First-principles data

compound	symmetry	theory	shear modulus [GPa]	Young's modulus [GPa]
La2Pd6Cu	Fm-3m	r2SCAN	12	36